DFT results

crystal	space group	case	theory	remark	result
rhombohedral Ge6H12N3OP	R3m	-	r²SCAN+D3(BJ)	-	hole eff. mass (directional harmonic avg.) 4.085 mₑ
monoclinic Ag2SbInTe4	C2	with the lattice vectors of Ag2SbGaTe4	HLE16	doubtful	me* 0.56 mₑ
orthorhombic Nb	Cccm	-	LDA	-	electronic density of states near the Fermi level (within about 0.2 eV) 1.068 states/eV per atom
monoclinic BiScNa2Se2S2	P2/m	-	HSE06+BSE	-	lowest direct exciton binding energy 0.335 eV